tetragonal Zr4PtSi (P4/mcc, no. 124) by r²SCAN -> n(Zr 4d) per atom summed over filled states 3.1, occupied Zr 4d band centre relative to EF -1.56 eV, n(Pt 5d) per atom summed over filled states 8.8, occupied Pt 5d band centre relative to EF -4.15 eV, n(Si 3p) per atom summed over filled states 3.0, occupied Si 3p band centre relative to EF -2.89 eV